DFT results

Compound & Symmetry & System & Method & Remark & Result \\
\hline
NbTa5IrPt & Pmm2 & +1% biaxial strain in the (100) plane & r2SCAN meta-GGA & - & atomic volume 17.4 Å3/atom \\
LuAuSn & F-43m & - & MACE-MPA-0 (machine-learned potential) & - & G_VRH 41.00 GPa; VRH Young's modulus 107.5 GPa; elastic stiffness c11 141.3 GPa; elastic stiffness c12 71.54 GPa; elastic stiffness c44 45.68 GPa; Poisson's ratio (Hill) 0.311 \\
Ti2STe3 & P3m1 & - & rev-vdW-DF2 & doubtful & near-Fermi-level density of states (DOS, window half-width ≈ 0.2 eV) 0.439 states/eV per atom \\
Ge1 Hf3 O8 & C2/m & - & HSE03 & - & calculated minimum direct band gap 3.684 eV \\